First-principles data

At the r²SCAN level, interphase-boundary diffusion of Re along coincidence-matched Mo(110)/Ti-terminated TiN(111) (14:13 coincidence cell, rotation angle 0.8°, TiN strained by 0.2% and -2.7%) (remark: this method missed its lab check; an idealized interface) shows an energy difference between substitutional Re and the most stable state of Re there of 0.00 eV, an energy of the Re–vacancy pair on the Mo lattice sites above the Re ground-state configuration there of 2.78 eV and an energy difference between the Re interstitial or interstitialcy and the most stable state of Re there of 4.76 eV.